{"formula": "interstitial H near the interface of amorphous SiO2 on monolayer MoS2", "case": "0.4 Å into the monolayer MoS2 from interface 2, bonded to 1 O at charge +1, bonded to 1 S at charge -1", "xc": "TASK", "remark": "one site in one model; one charge is only metastable; includes a wider rearrangement of the stack; the same calculation in HSE06 missed its lab check", "ε(+1/-1) − E_VBM (monolayer MoS2) [eV]": 1.77}